First-principles data

* AsSe (C2/c, No. 15), under 4.5 GPa: r²SCAN+D3(BJ) enthalpy relative to the Cmc21 structure -142.6 meV/atom